When the reaction Ir(acac)* → Ir* + acac* on Al/Ir-terminated IrAl(110) (acac: acetylacetonate) is calculated with RPBE//rev-vdW-DF2 (remark: the saddle is mainly another motion than the bond's breaking), the forward activation barrier from the adsorbed reactant is 1.00 eV.